DFT results

When As3N5 [Imm2] (+2.4% biaxial strain in the (100) plane, other dimensions held) is calculated with DFT-r2SCAN, the mean distance to the nearest neighbour is 1.818 Å, the shortest distance from As to its first shell of neighbours is 1.745 Å and the longest distance from As to its first shell of neighbours is 1.889 Å.

We ran DFT-PBEsol on a free-standing 2D crystal of Ti2GeO2 (on the lattice of Ta2GeO2) and found that its mean distance to the nearest neighbour is 1.972 Å, its height between the outermost atoms is 6.413 Å and its mean distance from the Ti site to its 2 nearest neighbours is 1.791 Å.